Ti4C3 (space group C2/m), Fe in dilute solid solution by r2SCAN → heat of solution of Fe 1.79 eV, heat of solution of Fe at saturation 1.97 eV, change of volume by one atom of Fe 9.1 Å³
Mo3N2 (space group R-3m), Fe in dilute solid solution by r2SCAN → heat of solution of Fe 0.75 eV, heat of solution of Fe at saturation 0.75 eV, change of volume by one atom of Fe -2.8 Å³
Zr6Ga2C (space group P2_1/c), Fe in dilute solid solution by r2SCAN → heat of solution of Fe 0.16 eV, heat of solution of Fe at saturation 0.46 eV, change of volume by one atom of Fe -3.3 Å³
V8GaC4 (space group C2/m), dilute Fe solute by r2SCAN → heat of solution of Fe 0.38 eV, heat of solution of Fe at saturation 0.43 eV, change of volume by one atom of Fe -1.4 Å³
Ti4MoC4 (space group I4/m), Fe in dilute solid solution by PBEsol → heat of solution of Fe 0.83 eV, heat of solution of Fe at saturation 0.91 eV, change of volume by one atom of Fe -3.6 Å³
Ti2InN MAX phase, Fe in dilute solid solution by r2SCAN → heat of solution of Fe 0.33 eV, heat of solution of Fe at saturation 0.47 eV, change of volume by one atom of Fe -5.1 Å³
L12 NbRh3, Fe in dilute solid solution by r2SCAN → heat of solution of Fe -0.35 eV, heat of solution of Fe at saturation 0.08 eV, change of volume by one atom of Fe -3.2 Å³
Cr3Si4 (space group I4/mmm), Fe in dilute solid solution by PBEsol → heat of solution of Fe -0.14 eV, heat of solution of Fe at saturation 0.57 eV, change of volume by one atom of Fe -0.9 Å³
Hf6C5N (space group C2/m), Fe in dilute solid solution by r2SCAN → heat of solution of Fe 2.72 eV, heat of solution of Fe at saturation 2.72 eV, change of volume by one atom of Fe -2.5 Å³
Y2CuGe3 (space group Fmmm), dilute Fe solute by r2SCAN → heat of solution of Fe 0.39 eV, heat of solution of Fe at saturation 0.54 eV, change of volume by one atom of Fe 2.8 Å³
YHf3N4 (space group P6_3/mmc), Fe in dilute solid solution by r2SCAN → heat of solution of Fe 1.29 eV, heat of solution of Fe at saturation 1.29 eV, change of volume by one atom of Fe -1.7 Å³
Ta3B2 (space group P4/mbm), dilute Fe solute by r2SCAN → heat of solution of Fe 0.54 eV, heat of solution of Fe at saturation 0.58 eV, change of volume by one atom of Fe -5.7 Å³